With r2SCAN on HSE06 geometries, we obtain for F on O's site next to Li on Ga's site in beta-Ga2O3 in C2/m (charge +1, spin 1, on the Ga site with 4 O at a mean 1.84 Å and the O site with 3 Ga at a mean 1.91 Å, about Cs symmetry, nucleus: O with 2 Ga at 1.89 to 2.01 Å and 1 Li at 1.93 Å, with the most spin, mean of 2 alike) (remark: in a test radical the isotropic part was over 25% off the all-electron value) an isotropic hyperfine interaction with the oxygen-17 nucleus of -51.4 MHz and an axial component of the ¹⁷O hyperfine tensor, (A∥ − A_iso)/2 of -57.6 MHz.

Calculations on Ni replacing Al (Ni_Al) in α-Al2O3 (charge -1, spin 1, about C3 symmetry, nucleus: O with 3 Al at 1.81 to 1.92 Å and 1 Ni at 1.98 Å, 1.98 Å from the atom with the most spin, mean of 6 alike) with DD-PBE0 on HSE06 geometries yield an isotropic hyperfine interaction with the oxygen-17 nucleus of -20.0 MHz, an axial component of the ¹⁷O hyperfine tensor, (A∥ − A_iso)/2 of -4.69 MHz, a ¹⁷O nuclear quadrupole coupling e²Qq/h of 2.30 MHz and a Voronoi spin population of the atom of 0.040 electrons.

Calculations on F on O's site next to Zr on Si's site in α-quartz SiO2 in P3221 (charge 0, spin 1/2, about C1 symmetry, nucleus: O with 1 Si at 1.60 Å and 1 Zr at 1.93 Å, 1.93 Å from the atom with the most spin) with DD-PBE0 on HSE06 geometries (remark: this charge is never the stable one) yield an isotropic hyperfine interaction with the oxygen-17 nucleus of 4.25 MHz, an axial component of the ¹⁷O hyperfine tensor, (A∥ − A_iso)/2 of -0.98 MHz, a ¹⁷O nuclear quadrupole coupling e²Qq/h of -2.42 MHz and a Voronoi spin population of the atom of 0.020 electrons.

With PBEsol on HSE06 geometries, we obtain for Co replacing Hf (Co_Hf) in HfSiO4 in I4_1/amd (charge 0, spin 5/2, about Cs symmetry, nucleus: O with 1 Si at 1.62 Å, 1 Co at 2.10 Å and 1 Hf at 2.10 Å, 2.1 Å from the atom with the most spin, mean of 2 alike) an isotropic hyperfine interaction with the oxygen-17 nucleus of -9.87 MHz, an axial component of the ¹⁷O hyperfine tensor, (A∥ − A_iso)/2 of -5.44 MHz, a ¹⁷O nuclear quadrupole coupling e²Qq/h of 3.47 MHz and a Voronoi spin population of the atom of 0.175 electrons.

With DFT-HSE06, we obtain for the vacancy-Ge pair (V_O–Ge_Zr) in monoclinic ZrO2 in P2_1/c (charge -1, spin 1/2, on the O site with 3 Zr at a mean 2.09 Å, about C1 symmetry, nucleus: O with 3 Zr at 2.06 to 2.16 Å, 2.76 Å from the atom with the most spin) an isotropic hyperfine interaction with the oxygen-17 nucleus of -11.7 MHz, an axial component of the ¹⁷O hyperfine tensor, (A∥ − A_iso)/2 of -1.39 MHz, a ¹⁷O nuclear quadrupole coupling e²Qq/h of -0.92 MHz, an asymmetry parameter of the electric-field-gradient (EFG) tensor of 0.40, a Voronoi spin population of the atom of 0.017 electrons and a l = 0 projected spin population in the atom's PAW sphere of 0.001 electrons.

With PBEsol on HSE06 geometries, we obtain for the Sc-La pair (Sc_Hf–La_Hf) in m-HfO2 (charge -1, spin 1/2, about C1 symmetry, nucleus: O with 1 O at 2.11 Å, 3 Hf at 2.16 to 2.18 Å and 1 Sc at 2.63 Å, 2.11 Å from the atom with the most spin) (remark: this charge is never the stable one) an isotropic hyperfine interaction with the oxygen-17 nucleus of -57.1 MHz, an axial component of the ¹⁷O hyperfine tensor, (A∥ − A_iso)/2 of -65.5 MHz, a ¹⁷O nuclear quadrupole coupling e²Qq/h of -5.70 MHz and a Voronoi spin population of the atom of 0.414 electrons.

Calculations on Pd replacing Ti (Pd_Ti) in rutile (TiO2) (charge -1, spin 1/2, about D2h symmetry, nucleus: O with 2 Ti at 1.88 to 1.97 Å and 1 Pd at 2.02 Å, 2.02 Å from the atom with the most spin, mean of 4 alike) with DFT-HSE06 yield an isotropic hyperfine interaction with the oxygen-17 nucleus of -15.8 MHz, an axial component of the ¹⁷O hyperfine tensor, (A∥ − A_iso)/2 of -1.97 MHz, a ¹⁷O nuclear quadrupole coupling e²Qq/h of -5.69 MHz, an asymmetry parameter of the electric-field-gradient (EFG) tensor of 0.50, a Voronoi spin population of the atom of 0.009 electrons and a l = 0 projected spin population in the atom's PAW sphere of 0.002 electrons.

With DD-PBE0 on HSE06 geometries, we obtain for the Si-Al pair (Si_Hf–Al_Zr) in ordered Hf0.5Zr0.5O2 in Pc (polar orthorhombic phase, Hf and Zr in alternate (001) planes, charge 0, spin 1/2, about C1 symmetry, nucleus: O with 1 Si at 1.86 Å, 1 Hf at 2.10 Å and 1 Zr at 2.25 Å, 2.23 Å from the atom with the most spin) (remark: a lower, rearranged state exists) an isotropic hyperfine interaction with the oxygen-17 nucleus of -47.0 MHz, an axial component of the ¹⁷O hyperfine tensor, (A∥ − A_iso)/2 of -41.2 MHz, a ¹⁷O nuclear quadrupole coupling e²Qq/h of -3.12 MHz and a Voronoi spin population of the atom of 0.245 electrons.